DFT results

MgB2C2 (Cmce) by HSE06 hybrid DFT -> theoretical direct band gap 2.00 eV, bandgap calculated with spin–orbit coupling (SOC) 1.89 eV
ReO3Cl (P21/c) by HSE06 hybrid DFT -> theoretical direct band gap 5.16 eV, bandgap calculated with spin–orbit coupling (SOC) 5.02 eV, theoretical lowest direct bandgap including spin-orbit interaction 5.08 eV